{"compound": "Ti2SO2", "space_group": "C2", "method": "SevenNet-l3i5 (machine-learned potential)", "remark": "doubtful: the cell and its end members may not have kept one structure", "Ti2O3–Ti2S3 mixing energy (Immm endmembers as reference) [meV atom⁻¹]": 146.8}